Simulation summary

gas-phase ion-pair formation e⁻ + Zn(OMe) → Zn⁺ + OCH3⁻ + e⁻ | ωB97M-V//ωB97X-D3(BJ) (remark: not checked against measurements) | thermochemical reaction threshold ΔE(0 K) 9.03 eV